Compound, Symmetry, Case, Method, Remark, Result
ordered CsPbBr1.5I1.5, Cmmm, +1.5% biaxial strain parallel to (010), PBEsol, -, lattice constant a 12.39 Å; b lattice parameter 12.56 Å; unit-cell parameter c 5.923 Å; mass density 4.687 g/cm^3; mean distance to the closest neighbouring atom 3.186 Å; minimum distance from Br to its nearest neighbors 2.984 Å
MoS4Ta, P-6m2, strained +0.75% in shear between [1-100] and [11-20], PBE+D3(BJ), -, average DOS within approximately ±0.2 eV of the Fermi level 0.386 states/eV per atom; E_strain 0.266 meV/atom; τ_shear 0.581 GPa
BeMgSe2, P63mc, -, PBEsol+D3(BJ), -, V/N 20.8 Å3/atom
GdMnSi2, I41/amd, -, PBE+U, -, maximum local spin moment 6.920 Bohr magnetons
Pt2CuAl, P4/mmm, +2.4% uniaxial strain along [001], LDA, doubtful, Fermi-surface average of vF 5.623 10⁵ m/s
FeSi-type CoSi, -, +1% biaxial strain parallel to (111), PET-MAD-S 1.6 (machine-learned potential), -, lowest zone-centre optic mode frequency (negative when imaginary) 179.2 cm^-1
ordered PbHf0.5Zr0.5O3, P4mm, -0.8% biaxial strain parallel to (110), HSE06@PBE, -, calculated band gap 3.25 eV
MnTe4V, P-6m2, -, LDA, -, average DOS within approximately ±0.2 eV of the Fermi level 0.579 states/eV per atom; spin polarisation in the vicinity of the Fermi level -25.12 %; maximum local spin moment 3.285 Bohr magnetons